baddeleyite-type HfO2, indium–tin defect pair (In_Hf–Sn_Hf), in the q = -1 charge state / r²SCAN (remark: such values missed their lab check) / O 1s core-electron binding energy shift ΔCEBE referenced to defect-free bulk (initial-state model, mean of 2 atoms at a distance of 3.1 Å from the defect centre): -0.46 eV / O 1s binding energy shift from the defect-free crystal in the initial-state approximation, for one atom 3.3 Å from the defect centre (lower value of 2 site types at this distance): -0.38 eV / initial-state O 1s core-level shift (CLS, binding-energy scale) from pristine bulk for one atom in the shell 3.3 Å from the defect center, higher in value of the shell's 2 site classes: -0.06 eV / initial-state chemical shift of the oxygen 1s binding energy for one atom 3.5 Å from the centre of the defect, referenced to the perfect lattice: -0.05 eV / initial-state chemical shift of the oxygen 1s binding energy for one atom 3.6 Å from the centre of the defect, referenced to the perfect lattice: -0.44 eV
rutile GeO2 (No. 136), antimony–vacancy defect pair (Sb_Ge–V_O), in the q = +1 charge state / r²SCAN (remark: such values missed their lab check) / initial-state chemical shift of the oxygen 1s binding energy for one atom 2.2 Å from the centre of the defect, referenced to the perfect lattice: 0.33 eV / O 1s core-electron binding energy shift ΔCEBE referenced to defect-free bulk (initial-state model, mean of 2 atoms at a distance of 2.3 Å from the defect centre): 0.36 eV / initial-state chemical shift of the germanium 2p binding energy for one atom 2.3 Å from the centre of the defect, referenced to the perfect lattice: 0.64 eV / initial-state chemical shift of the oxygen 1s binding energy for one atom 2.4 Å from the centre of the defect, referenced to the perfect lattice: 0.35 eV / initial-state chemical shift of the germanium 2p binding energy for one atom 2.6 Å from the centre of the defect, referenced to the perfect lattice: 0.67 eV / O 1s core-electron binding energy shift ΔCEBE referenced to defect-free bulk (initial-state model, mean of 2 atoms at a distance of 2.7 Å from the defect centre): 0.64 eV
cubic Y2O3 (Ia-3), Al on Y's site next to Ge on Y's site, charge -1, on the Y site with 6 O at 2.25 to 2.33 Å and the Y site with 6 O at 2.28 Å / r²SCAN (remark: such values missed their lab check) / O 1s binding energy shift from the defect-free crystal in the initial-state approximation, for one atom 1.6 Å from the defect centre (lower value of 2 site types at this distance): -0.81 eV / initial-state O 1s core-level shift (CLS, binding-energy scale) from pristine bulk for one atom in the shell 1.6 Å from the defect center, higher in value of the shell's 2 site classes: -0.12 eV / initial-state chemical shift of the oxygen 1s binding energy for one atom 2.5 Å from the centre of the defect, referenced to the perfect lattice: 0.01 eV / initial-state chemical shift of the oxygen 1s binding energy for one atom 2.8 Å from the centre of the defect, referenced to the perfect lattice: -0.05 eV / initial-state chemical shift of the oxygen 1s binding energy for one atom 3.0 Å from the centre of the defect, referenced to the perfect lattice: 0.06 eV / initial-state chemical shift of the oxygen 1s binding energy for one atom 3.2 Å from the centre of the defect, referenced to the perfect lattice: -0.89 eV
m-ZrO2, hafnium–vacancy defect pair (Hf_Zr–V_O), O site (3 × Zr, 2.05–2.16 Å), q = +2 / r²SCAN (remark: such values missed their lab check) / initial-state chemical shift of the oxygen 1s binding energy for one atom 4.9 Å from the centre of the defect, referenced to the perfect lattice: 0.52 eV / initial-state chemical shift of the oxygen 1s binding energy for one atom 5.2 Å from the centre of the defect, referenced to the perfect lattice: 0.62 eV
beta-Ga2O3 (No. 12), nitrogen–titanium defect pair (N_O–Ti_Ga), charge 0, O position with CN 3 and d(O–Ga) = 1.84–1.94 Å, plus Ga position with CN 6 and d(Ga–O) = 1.94–2.07 Å / r²SCAN (remark: such values missed their lab check) / O 1s core-electron binding energy shift ΔCEBE referenced to defect-free bulk (initial-state model, mean of 2 atoms at a distance of 3.6 Å from the defect centre): -0.07 eV / O 1s core-electron binding energy shift ΔCEBE referenced to defect-free bulk (initial-state model, mean of 2 atoms at a distance of 3.7 Å from the defect centre): -0.07 eV